HSE06+D3(BJ) run on HfTaTi₂Se₈ [Cm], two-dimensional crystal, 1-layer slab (remark: doubtful: it includes the strain energy of another functional's geometry) finished: formation enthalpy = -1.1 eV atom⁻¹
optPBE-vdW run on PtIn₅ [I4/mcm] (remark: doubtful: it includes the strain energy of another functional's geometry) finished: formation enthalpy = -0.1 eV atom⁻¹
DFT-LDA run on Fe4Co2PtNi9 [Pmmm] (remark: doubtful: it includes the strain energy of another functional's geometry) finished: formation enthalpy = 0.0 eV atom⁻¹
DFT (PBEsol) run on Fe₆BSi₂ [P-62m] finished: formation enthalpy = -0.4 eV atom⁻¹
r2SCAN+rVV10 run on CuNi₅Se₈ [F-43m] finished: formation enthalpy = -0.4 eV atom⁻¹
HSE06 hybrid DFT run on ordered GaP₀.₅Sb₀.₅ [P3m1] (remark: doubtful: it includes the strain energy of another functional's geometry) finished: formation enthalpy = -0.3 eV atom⁻¹
PET-OMat-S (machine-learned potential) run on RbMnVBr6 [P312] finished: formation enthalpy = -1.2 eV atom⁻¹
PET-MAD-S 1.6 (machine-learned potential) run on V₄Rh [C2/m] finished: formation enthalpy = -0.3 eV atom⁻¹
MS1 run on CsInBr₃ [P-1] (remark: doubtful: it includes the strain energy of another functional's geometry) finished: formation enthalpy = -1.4 eV atom⁻¹
optPBE-vdW run on YPdZn [P-62m] (remark: doubtful: it includes the strain energy of another functional's geometry) finished: formation enthalpy = -0.8 eV atom⁻¹
DFT (PBEsol) run on ZrRhAg₂ [I4/mmm] finished: formation enthalpy = -0.4 eV atom⁻¹
vdW-DF3-opt2 run on V₃TeSe [Cmcm] (remark: doubtful: it includes the strain energy of another functional's geometry) finished: formation enthalpy = -0.4 eV atom⁻¹
HSE06+D3(BJ) run on Hf₃VSe₆Te₂ [Pm], two-dimensional crystal, 1-layer slab (remark: doubtful: it includes the strain energy of another functional's geometry) finished: formation enthalpy = -1.0 eV atom⁻¹
MACE-MPA-0 (machine-learned potential) run on molybdenum digermanide [P6₂22] finished: formation enthalpy = -0.1 eV atom⁻¹
r2SCAN meta-GGA run on HfPtZn [Cmcm] finished: formation enthalpy = -0.9 eV atom⁻¹
r2SCAN meta-GGA run on RhCo₅Ni₂ [Pmmn] (remark: doubtful: it includes the strain energy of another functional's geometry) finished: formation enthalpy = 0.0 eV atom⁻¹